{"compound": "RbInHfCl6", "space_group": "P-31c", "method": "r2SCAN+rVV10", "calculated direct band gap [eV]": 2.99, "calculated SOC-corrected band gap [eV]": 2.96}
{"compound": "triclinic C₂₀H₃₆Cl₂CuN₁₂O₈", "space_group": "P1̄, #2", "method": "HSE06", "calculated direct band gap [eV]": 3.62}
{"compound": "triclinic C₂₀H₄₀CuN₆O₈", "space_group": "P1̄, #2", "method": "r2SCAN+rVV10", "calculated direct band gap [eV]": 2.05}
{"compound": "Li3Ce3NpS8", "space_group": "R-3m", "method": "HSE06", "calculated direct band gap [eV]": 2.60}
{"compound": "triclinic Li₄Cr₃V₃O₁₂ (lithium chromium vanadium oxide)", "space_group": "P1̄, #2", "method": "r2SCAN+U", "calculated direct band gap [eV]": 0.88}
{"compound": "monoclinic Ba₂PaP₃ (barium protactinium phosphide)", "space_group": "C2/m, #12", "method": "HSE06", "calculated direct band gap [eV]": 1.30, "calculated SOC-corrected band gap [eV]": 1.15, "calculated minimum vertical band gap in the presence of SOC [eV]": 1.28}
{"compound": "monoclinic C₈H₁₈S₂Te", "space_group": "C2/c, #15", "method": "HSE06", "calculated direct band gap [eV]": 3.68, "calculated SOC-corrected band gap [eV]": 3.65, "calculated minimum vertical band gap in the presence of SOC [eV]": 3.66}
{"compound": "Mg4Nb2O9", "space_group": "P-3c1", "method": "GW (G0W0@r2SCAN)", "calculated direct band gap [eV]": 6.09, "Z factor at the valence band edge": 0.77, "renormalisation factor Z at the conduction-band minimum": 0.81, "calculated SOC-corrected band gap [eV]": 6.07, "calculated minimum vertical band gap in the presence of SOC [eV]": 6.07}
{"compound": "tetragonal Tl₂VCl₅F", "space_group": "I4mm, #107", "method": "HSE06", "calculated direct band gap [eV]": 2.18, "calculated SOC-corrected band gap [eV]": 1.98}
{"compound": "monoclinic Na₂CuP₄O₁₂", "space_group": "C2/c, #15", "method": "HSE06", "calculated direct band gap [eV]": 4.69}
{"compound": "trigonal Sr₁₀(AsO₄)₆S", "space_group": "P3̄, #147", "method": "r²SCAN", "calculated direct band gap [eV]": 3.37}
{"compound": "triclinic RbLaVS₄ (rubidium lanthanum vanadium sulfide)", "space_group": "P1̄, #2", "method": "HSE06", "calculated direct band gap [eV]": 1.86}